| formula | space group | system | functional | remark | energy of substitution [eV] |
|---|---|---|---|---|---|
| Pd$_{5}$InGe | P4/mmm | lithium at the palladium position (12-fold site), 1 out of 20 | r2SCAN-L | doubtful: it includes the strain energy of another functional's geometry | -0.43 |